Computed values

We ran rVV10 on a sheet of InGa5TeSe5 [Cm] (2 layers) and found that its theoretical band gap is 0.8 eV.
We ran HSEsol on the (100) Pd2PtGe2 surface [Cmc21] (film thickness 5.7 Å) and found that its theoretical band gap is 0.0 eV.
We ran DFT-HSE06 on PbZrO3 (PZO) [R-3c] and found that its theoretical band gap is 3.8 eV.
When the (10-10) TiAl2 surface [P63/mmc] (film thickness 8.8 Å) is calculated with DFT-HSE06, the theoretical band gap is 0.0 eV.
When K2SnF6 (potassium hexafluorostannate(IV)) [P-3m1] is calculated with GW (G0W0@PBE), the theoretical band gap is 9.4 eV.
We ran r2SCAN-L on TiAlBr2Cl4 [P-1] and found that its theoretical band gap is 0.3 eV.
We ran DFT-HSE06 on the (10-11) Mg2Sc2Ag3 surface [R-3m] (film thickness 8.1 Å) and found that its theoretical band gap is 0.0 eV.
We ran r2SCAN+rVV10 on the (10-10) Zr3FeAl3Si2 surface [P-62m] (film thickness 22.8 Å) and found that its theoretical band gap is 0.0 eV.
When KInS2 [Pna21] is calculated with HSEsol, the theoretical band gap is 3.0 eV.
When SrCaCdP2 [Cmc21] is calculated with DFT-PBEsol, the theoretical band gap is 1.0 eV.
We ran DFT-r2SCAN on the (11-20) Ba2PI surface [R-3m] (film thickness 4.7 Å) and found that its theoretical band gap is 1.8 eV.
We ran DFT-r2SCAN on the (10-10) hexagonal rhodium monoboride surface (film thickness 11.6 Å) and found that its theoretical band gap is 0.0 eV.
When Co3NiSe4S4 [C2/m] is calculated with DFT (LDA), the theoretical band gap is 0.0 eV.
When Ta2IrRu5Si4 [I4/mmm] is calculated with HISS, the theoretical band gap is 0.0 eV.
We ran DFT-HSE06 on the (100) PtNi3 surface [I4/mmm] (film thickness 5.4 Å) and found that its theoretical band gap is 0.0 eV.
When SrCoGe2 [R-3m] is calculated with PBEsol+DMFT, the theoretical band gap is 0.0 eV.